Simulation summary

We ran r²SCAN+rVV10 shifted to the HSE06 gap on LiUCl6 (C2) and found that its long-wavelength refractive index is 1.84, its electronic dielectric constant is 3.37, its refractive index n (λ = 589 nm) is 1.88, its double refraction at long wavelengths is 0.026, its 589 nm birefringence is 0.029 and its Abbe value is 26. When TbYGeBr2 (P3m1) is calculated with r²SCAN+rVV10 (remark: 4f levels left out), the calculated band-gap energy is 0.3 eV. When CsCeZn2Br8 (R-3) is calculated with r²SCAN+U, the DOS-weighted average of E − E_VBM over occupied Zn 3d states is -6.05 eV, the per-atom electron population of the occupied Br(4p) states is 5.5 and the DOS-weighted average of E − E_VBM over occupied Br 4p states is -1.92 eV. When CuBeP (P4/nmm) is calculated with HSE06, the calculated band-gap energy is 1.3 eV.